Computed values

monoclinic NaHg2GaSe3S in Cm (constrained to the AgHg2GaSe3S lattice) was studied in evGW0@r²SCAN, where its computed smallest direct gap equals 1.417 eV.

monoclinic LaYRh2In4 in C2/m was studied in r2SCAN, where its cell length a equals 10.11 Å, its unit-cell parameter b equals 4.467 Å, its c-axis length equals 15.92 Å, its calculated density equals 8.248 g/cm3, its average distance from each atom to its closest neighbor equals 2.758 Å and its β (conventional cell) equals 90.00 degrees.

Within PBEsol, tetragonal LaRu12 in I4/mmm is found to have a volume per atom of 15 Å³ per atom.

Within MS-B86bl, tetragonal Pd5Co2Sn in I4/mmm is found to have an electronic density of states near the Fermi level (within about 0.2 eV) of 0.980 states/eV per atom, a degree of spin polarisation around EF of -64.51 % and a largest local magnetic moment (spin contribution) of 2.188 Bohr magnetons.